First-principles data

Compound & Symmetry & Functional & Mean distance from Ir to its 7 nearest neighbours [Å] & Mean distance from Rh to its 7 nearest neighbours [Å] \\
\hline
BaIrRhGa5 & C2/m & r2SCAN meta-GGA & 2.522 & 2.517 \\